DFT results

formula & space group & system & functional & result \\
\hline
Ga₈Se₅S₃ & - & nanosheet & PBEsol+D3(BJ) & harmonic mean of the directional hole effective masses 3.554 m_e \\
hexagonal vanadium disilicide & - & germanium on the silicon site (Ge_{Si}), 16.7% Ge-doped & vdW-DF-C09 & DOS within ~0.4 eV of E_F 0.463 states/eV per atom \\
GeSnC₂ & R3m, No. 160 & (11-20) face, 5.1-Å-thick slab & PET-OMat-S (machine-learned potential) & surface energy per unit area 0.71 J m-2 \\
3C-SiC & F-43m & B substituting for C, 1 in 16 & PET-OMat-S (machine-learned potential) & substitution energy 2.06 eV \\